First-principles data

formula & symmetry & system & functional & remark & result \\
\hline
zinc-blende CdS & F-43m & interstitial Si, in the growth that favours it most, with chemical potentials relative to the elements of 0 eV for Si & r2SCAN with HSE06 band edges & a lower state may be missing; an unsure finite-size correction; not checked against measurements & energy of formation for net charge +3 with the electron chemical potential at the VBM -0.48 eV \\
α-Al2O3 & R-3c & As on O's site, in the growth that favours it most, with chemical potentials relative to the elements of 0 eV for As and -4.68 eV for O & r2SCAN with HSE06 band edges & not checked against measurements & energy of formation for net charge +2 with the electron chemical potential at the VBM 1.02 eV; energy of formation for net charge +1 with the electron chemical potential at the VBM 4.18 eV; energy of formation for net charge 0 with the electron chemical potential at the VBM 7.96 eV; energy of formation for net charge -1 with the electron chemical potential at the VBM 12.79 eV; E_form (E_F at midgap) 7.96 eV \\
ordered Sc0.125Al0.875N & Cm & Mo_Sc center, an ordered alloy, in the growth that favours it most, with chemical potentials relative to the elements of -0.07 eV for Mo and -3.33 eV for Sc & r2SCAN with HSE06 band edges & the host itself is unstable; the chemical potentials are unsure; an unsure finite-size correction; not checked against measurements & energy of formation for net charge +3 with the electron chemical potential at the VBM -5.45 eV; energy of formation for net charge -3 with the electron chemical potential at the VBM 18.01 eV \\
wurtzite beryllium monoxide & - & vanadium replacing beryllium, in the growth that favours it most, with chemical potentials relative to the elements of -0.08 eV for V and -1.49 eV for Be & r2SCAN with HSE06 band edges & an unsure finite-size correction; not checked against measurements & energy of formation for net charge +3 with the electron chemical potential at the VBM -5.44 eV; energy of formation for net charge -3 with the electron chemical potential at the VBM 28.98 eV; energy of formation for net charge -4 with the electron chemical potential at the VBM 39.22 eV \\
2H-tungsten(IV) selenide & - & Li_i center, in the growth that favours it most, with chemical potentials relative to the elements of -1.67 eV for Li & r2SCAN+rVV10 with HSE06 band edges & a lower state may be missing; not checked against measurements & energy of formation for net charge +1 with the electron chemical potential at the VBM 0.30 eV; E_form (E_F at midgap) 1.05 eV \\
tetraboron carbide & Cm & O_C center, on the 2a site with 4 B neighbours at a mean 1.56 Å, in the growth that favours it most, with chemical potentials relative to the elements of -4.32 eV for O and 0 eV for C & r2SCAN with HSE06 band edges & the defect may not keep this charge in a larger cell; not checked against measurements & energy of formation for net charge -1 with the electron chemical potential at the VBM 6.72 eV \\
rutile magnesium difluoride & P42/mnm & W_Mg center, in the growth that favours it most, with chemical potentials relative to the elements of 0 eV for W and -4.76 eV for Mg & r2SCAN with HSE06 band edges & not checked against measurements & energy of formation for net charge +1 with the electron chemical potential at the VBM -3.20 eV; energy of formation for net charge 0 with the electron chemical potential at the VBM 4.43 eV; energy of formation for net charge -1 with the electron chemical potential at the VBM 13.85 eV; energy of formation for net charge -2 with the electron chemical potential at the VBM 22.77 eV; E_form (E_F at midgap) 1.53 eV \\
anosovite-type tritantalum pentanitride & - & O_N center, on the 8f site with 3 Ta neighbours at a mean 2.01 Å, with chemical potentials relative to the elements of -3.82 eV for O and -1.02 eV for N & r2SCAN with HSE06 band edges + a hydrogenic model with r2SCAN's band mass & not checked against measurements & energy of formation for net charge 0 with the electron chemical potential at the VBM 0.42 eV \\
α-trisilicon tetranitride & P31c & S_N center, on the 6c site with 3 Si neighbours at a mean 1.73 Å, in the growth that favours it most, with chemical potentials relative to the elements of -1.14 eV for S and -2.23 eV for N & r2SCAN with HSE06 band edges & not converged with the cell's size; not checked against measurements & energy of formation for net charge +1 with the electron chemical potential at the VBM 0.00 eV; energy of formation for net charge -1 with the electron chemical potential at the VBM 8.60 eV; energy of formation for net charge -2 with the electron chemical potential at the VBM 13.81 eV; E_form (E_F at midgap) 3.06 eV \\
GeSi3 & P-4m2 & F on Ge's site, an ordered alloy, in the growth that favours it most, with chemical potentials relative to the elements of -4.24 eV for F and 0 eV for Ge & r2SCAN with HSE06 band edges & the defect may not keep this charge in a larger cell; not checked against measurements & energy of formation for net charge -2 with the electron chemical potential at the VBM 6.21 eV \\
elemental silicon-I & - & Cu_i center, in the growth that favours it most, with chemical potentials relative to the elements of -0.1 eV for Cu & r2SCAN with HSE06 band edges & a lower state may be missing & energy of formation for net charge +1 with the electron chemical potential at the VBM 0.97 eV; energy of formation for net charge 0 with the electron chemical potential at the VBM 2.02 eV; E_form (E_F at midgap) 1.54 eV \\
YAl3N4 & Cm & Sb_Al center, an ordered alloy, on the 2a site with 4 N neighbours at a mean 1.96 Å, in the growth that favours it most, with chemical potentials relative to the elements of 0 eV for Sb and -2.23 eV for Al & r2SCAN with HSE06 band edges & a lower state may be missing; the host itself is unstable; the chemical potentials are unsure; not checked against measurements & energy of formation for net charge -3 with the electron chemical potential at the VBM 12.37 eV \\